Computed values

Formula	Symmetry	System	Method	Result
tetragonal ScV2Ga4	I4/mmm, No. 139	under 8 GPa	PET-OMAD-S (machine-learned potential)	volume per atom 14.2 Å³ per atom
trigonal NbMo5N3	P3m1, No. 156	-	hybrid DFT (HSE06)	N(E) within ~0.2 eV of E_F 0.353 states/eV per atom